Simulation summary

Ba3Ga3TaSi2O14 [P321], temperature: 300 by HSE06 → phonon thermal conductivity along c at 300 K from Boltzmann transport calculations with the HSE06 hybrid functional 3.53 W/(m K)
cubic ordered In₀.₂₅Al₀.₇₅P [#215], temperature: 300, grain: 2 by HSE06 → phonon thermal conductivity along c at 300 K from Boltzmann transport calculations with the HSE06 hybrid functional 36.27 W/(m K)